DFT results

At the DFT (r2SCAN) level, a freestanding 0.44 nm (101) film of intermetallic Al3Zr (I4/mmm) (D023 structure, 9 atomic layers, both faces Al-terminated and cut 0.49 Å above the next Al layer, 300 K, current along [1-1-1]) (remark: not checked against measurements; the relaxation wasn't fully converged; magnetic here, unlike the bulk, perhaps spuriously; functionals differ widely on its moments) shows a ballistic Landauer conductance per width of 2.87 G₀/nm, a ballistic conductance per unit area of 0.507 ×10¹⁵ S/m², a ratio of ballistic conductance per cross-sectional area to that of the bulk of 1.62, a conductivity ratio σ/σ_bulk assuming equal, constant relaxation times of 1.01 and a percentage of ballistic conductance carried by majority-spin electrons of 45 %. According to PBEsol on rescaled r2SCAN geometries, a freestanding 0.73 nm (110) film of tantalum silicide Ta2Si (I4/mcm) (7 atomic layers, both faces Ta-terminated and cut 0.75 Å above the next Si layer, 300 K, current along [1-1-1]) (remark: not checked against measurements) has a ballistic conductance per width G/W at -0.2 eV relative to the Fermi level of 6.35 G₀/nm, a ballistic conductance per width G/W at -0.1 eV relative to the Fermi level of 5.28 G₀/nm, a ballistic conductance per width G/W at +0.1 eV relative to the Fermi level of 5.86 G₀/nm and a ballistic conductance per width G/W at +0.2 eV relative to the Fermi level of 5.70 G₀/nm.